DFT results

- luzonite Ga3AlAs4 (P-43m), Hf on Ga's site, an ordered alloy: DFT-r2SCAN unpaired-electron count n$_{unp}$ at a net charge of +1 0.0, unpaired-electron count n$_{unp}$ at a net charge of 0 1, μ_Hf in the PAW sphere at defect charge state q = 0 0.46 μB